Calculated properties

formula, space group, case, expt., theory, remark, result
ZrSi2N4, Cc, -, -, PET-OMAD-S (machine-learned potential), -, formation energy -1.24 eV per atom
Ga3AlNAs3, Pm, -, -, DFT (LDA), doubtful: it includes the strain energy of another functional's geometry, formation energy -0.35 eV per atom
orthorhombic HfGeSi2O8, Immm, -, -, r2SCAN+rVV10, -, mean electron effective mass 0.39 electron masses
InBN2, Cm, -, -, DFT (PBEsol), -, volume 10.1 Å³ per atom
wurtzite aluminum phosphide, -, -, AlP (F-43m): formation enthalpy -39.8 kcal/mol (298 K), DFT (PBEsol), -, formation energy -0.58 eV per atom
orthorhombic In4B4As3P5, Pmm2, -, -, DFT (PBEsol), -, theoretical band gap 0.00 eV
InGaS2, -, free-standing 2D crystal, -, DFT (LDA), doubtful, electron affinity 4.63 eV
rhombohedral MoCoAl10, R-3, biaxially strained by +1.6% in the (0001) plane, -, DFT (LDA), -, "density of states within about 0.4 eV of the Fermi level 0.473 states/eV per atom; energy relative to the unstrained cell 4.117 meV/atom; mean in-plane stress, positive in tension 2.828 GPa"
tin disulfide, -, free-standing 2D crystal, -, WC, -, ionization potential 6.75 eV
RuFeCSe, -, "free-standing 2D crystal, cell parameters taken from RuFeCTe", -, DFT (PBEsol), -, net magnetic moment 0.42 μB per atom
D022 VAl3, I4/mmm, -, -, DFT (r2SCAN), without LO-TO splitting, highest zone-center phonon frequency 401 cm⁻¹
monoclinic HfWO4, Pc, at 4 GPa, -, DFT (PBEsol), -, lattice constant a 4.974 Å; lattice constant b 4.990 Å; lattice constant c 5.258 Å; density 11.11 g/cm³; mean distance to the nearest neighbour 2.030 Å; mean distance from the W site to its 7 nearest neighbours 2.063 Å
monoclinic Y2TaNbO8, C2, "+1.5% strain along [001], no Poisson relaxation", -, DFT (r2SCAN), -, hole mass (harmonic mean over directions) 1.755 m_e
copper, -, -, "density 8.93 g/cm³ (fcc), a = 3.62 Å (fcc)", DFT (r2SCAN), -, density 9.220 g/cm³; mean distance to the nearest neighbour 2.530 Å; lattice constant a 3.577 Å; mean distance from the Cu site to its 12 nearest neighbours 2.530 Å
tetragonal LiAg2BN2, I4/mmm, -, -, DFT (PBEsol), -, formation energy 0.17 eV per atom
trigonal MoVS3Se, P3m1, -0.75% strain applied along the [1-100] axis, -, PBE+D3(BJ), -, volume 17.5 Å³ per atom